Simulation summary

| Formula | Space group | Case | Functional | Result | measured |
|---|---|---|---|---|---|
| TiAl₂Br₈ | Pnnm, no. 58 | - | r²SCAN+U+rVV10 | vibrational Helmholtz free energy at 50 K 27 meV/atom; vibrational Helmholtz free energy at 100 K 20 meV/atom; vibrational Helmholtz free energy at 200 K -6 meV/atom; vibrational Helmholtz free energy at 298 K -43 meV/atom; vibrational Helmholtz free energy at 600 K -200 meV/atom; vibrational Helmholtz free energy at 1000 K -467 meV/atom | - |
| ZrS2 | P63mc | - | DFT-HSE06 | high-frequency dielectric constant 7.17; refractive index n 2.68; optical birefringence 0.788; below-bandgap Fresnel reflectance 0.208; electronic contribution to the polarizability 11.1 Å³ per formula unit | ZrS2 (CdI2 type, P-3m1): electronic permittivity 9.23 (in the basal plane, 298 K, infrared reflectance); ZrS2 (P-3m1): refractive index 1.74 (at 589 nm, least principal value) |
| LiFeSiO4 | Pc | - | r²SCAN+U and HSE06 | frequency ω of the strongest infrared-active mode 876 cm⁻¹; maximum IR mode intensity 1063 km/mol; infrared intensity sum 4834 km/mol; highest infrared-active longitudinal optical mode frequency 1025 cm⁻¹ | - |
| monoclinic gadolinium tungstate | - | for T = 300 K | DFT-r2SCAN | median mean free path of heat-carrying phonons 21 nm; median vg of heat-carrying phonons 2.0 km s⁻¹; median lifetime of heat-carrying phonons 8.9 ps | - |